Simulation summary

## ordered PbS0.4Te0.6 (space group C2/m, #12), Se_Te (site 1 of 2), 1 in 9
HSE results
theoretical largest energy gap near the Fermi level: 0.995 eV
theoretical energy gap between occupied and unoccupied states: 0.995 eV

## FrGaP (space group Immm, #71), Ga_P^{0}, 30-atom cell
r2SCAN+SOC results
density of electronic states g(E) within roughly 0.4 eV on either side of the Fermi level: 0.224 states/eV per atom